First-principles data

DFT (r2SCAN) predicts that Na₃AuIn₂ (Fd3̄m, no. 227) has an average DOS within approximately ±0.4 eV of the Fermi level of 0.333 states/eV per atom.
MS-B86bl gives Ga substituting for Be in Be2Hf (P6/mmm) (1 in 24) an average DOS within approximately ±0.4 eV of the Fermi level of 0.526 states/eV per atom.
DFT (PBEsol) gives indium incorporated on the magnesium sublattice (In(Mg)) (site 1 of 2) in Mg₃Pt₁₂Ag (P4/mmm, no. 123) (1 in 6) an average DOS within approximately ±0.4 eV of the Fermi level of 0.765 states/eV per atom.
HSE12s gives a neutral interstitial oxygen atom (Oᵢ) in Ta₄Nb₄CN₃ (P3m1, no. 156) (48-atom cell) an average DOS within approximately ±0.4 eV of the Fermi level of 0.347 states/eV per atom.